Calculated properties

Crystal	Space group	Case	Method	Remark	Result
BN	F-43m	Ti on B's site, charge -1, spin 1, about Td symmetry, nucleus: Ti with 4 N at 1.89 Å, part of the defect and with the most spin	r2SCAN on HSE06 geometries	transition-metal guests' couplings missed their lab check; much of the isotropic part may be the PAW potential's error; the orbital term is left out, and may be large; in a test radical the isotropic part was over 25% off the all-electron value	isotropic ⁴⁷Ti hyperfine coupling a 24.7 MHz
α-cristobalite SiO<sub>2</sub>(101) with a single-silanol density of 4.9 nm⁻²	-	band of the Si-O stretch of OH bonded to Si (mixed with the motion of the slab's own bonds; the higher in wavenumber of 2 such; one mode per cell) at the reacting site after the step O-HfCl3* + H2O2 → O-HfCl2(OOH)* + HCl (earlier: HfCl4 binds at O-H and loses Cl as HCl), A<sub>cell</sub> = 1.6 nm²	rev-vdW-DF2	not checked against measurements; the product may have lower forms	infrared intensity (per cell, field normal to the surface) 3.2 km/mol
amorphous In-Ga-O with In:Ga = 1:5	-	Ga atom (bonded to 4 O at 1.82 to 1.89 Å) (the 3rd highest in coupling of 4 such), non-defective cell, melt-quench realization 4	r2SCAN with semicore states	such values missed their lab check; a learned potential made the glass; the sign means little, as η is near 1	quadrupole coupling C_Q of ⁷¹Ga 14.7 MHz
Pca2₁ HfO<sub>2</sub> with 12.5% Sc on cation sites, compensated by vacancies on 3.12% of O sites	-	(001)-oriented film at -2% epitaxial strain, biaxial, one Hf<sub>28</sub>Sc<sub>4</sub>O<sub>62</sub> special quasirandom structure, uniform switching through the t-phase	LDA	the same calculation in r2SCAN+rVV10 missed its lab check; the tetragonal structure is distorted; real films switch at far lower fields	intrinsic coercive field from the path's steepest slope (forward) 16.8 MV/cm; intrinsic coercive field from the path's steepest slope (backward) 10.3 MV/cm